formula & space group & theory & formation energy [eV/atom] \\
\hline
Ga$_{3}$RhLa$_{3}$Si$_{2}$ & P$\bar{6}$2m & r²SCAN & -0.8 \\